Simulation summary

Calculations on copper peroxide in R-3m, No. 166 with LDA (VWN) (remark: doubtful: it includes the strain energy of another functional's geometry) yield a total-energy difference E − E_Cmcm of -0.95 meV per atom.

With RPA@r2SCAN, we obtain for YGe in P6₃/mmc, No. 194 (started as NiAs type) a total-energy difference E − E_Cmcm of 305.2 meV per atom.

Calculations on CeGa in R-3m, No. 166 with LDA (remark: doubtful: it includes the strain energy of another functional's geometry) yield a total-energy difference E − E_Cmcm of 98.54 meV per atom.

With PET-OMAD-S (machine-learned potential), we obtain for InTe₂ in P6₃/mmc, No. 194 (remark: doubtful: it includes the strain energy of another functional's geometry) a total-energy difference E − E_Cmcm of 123.3 meV per atom.